Simulation summary

With r2SCAN with HSE06 band edges, we obtain for Ir at the Hf position (Ir_Hf) in m-HfO₂ a lowest stable defect charge state of -5 e.
Calculations on Er at the Zr position (Er_Zr) in HfZrO₄ (space group P1̄, No. 2) (ordered phase of the alloy) with DD-RSH-CAM (remark: a further charge may be stable; this method missed its lab check) yield a lowest stable defect charge state of -1 e.
With r2SCAN with HSE06 band edges, we obtain for Sr at the Al position (Sr_Al) in Ga₃AlP₄ (space group P4̄3m, No. 215) (ordered phase of the alloy) (remark: this method missed its lab check) a lowest stable defect charge state of -1 e.
Calculations on Pd on Al's site in Al2SbAs (space group P-4m2) (an ordered alloy) with DD-RSH-CAM (remark: a charge may not be stable) yield a lowest stable defect charge state of -2 e.
Calculations on Mg in an interstitial position (Mgᵢ) in GaAl₇N₈ (space group Cm, No. 8) (ordered phase of the alloy) with HSE (remark: a lower state may be missing; a charge may not be stable; the carriers may be the host's own; a further charge may be stable; this method missed its lab check) yield a lowest stable defect charge state of 0.00 e.
With DD-RSH-CAM, we obtain for Ni on Mo's site in 3R-MoS2 (space group R3m) (remark: this method missed its lab check) a lowest stable defect charge state of -2 e.
Calculations on Si in an interstitial position (Siᵢ) in Zn₄SeS₃ (space group P4̄3m, No. 215) (ordered phase of the alloy) with r2SCAN with HSE06 band edges (remark: a lower state may be missing; a charge may not be stable) yield a lowest stable defect charge state of -2 e.
With HSE, we obtain for Sc at the Si position (Sc_Si) in alpha-quartz SiO₂ (remark: not checked against measurements) a lowest stable defect charge state of -1 e.
With HSE, we obtain for Pd in an interstitial position (Pdᵢ) in zinc blende CdS (space group F4̄3m, No. 216) (remark: a lower state may be missing; a further charge may be stable; this method missed its lab check) a lowest stable defect charge state of 0.00 e.
With HSE, we obtain for Au at the Mg position (Au_Mg) in rutile MgF₂ (remark: a further charge may be stable) a lowest stable defect charge state of -3 e.
With HSE, we obtain for H at the P position (H_P) in InAlP₂ (space group P4̄m2, No. 115) (remark: a charge may not be stable) a lowest stable defect charge state of -2 e.
Calculations on Rh on Al's site in YAG (Y3Al5O12) (space group Ia-3d) (on the 16a site with 6 O neighbours at a mean 1.92 Å) with DD-RSH-CAM (remark: a further charge may be stable) yield a lowest stable defect charge state of -2 e.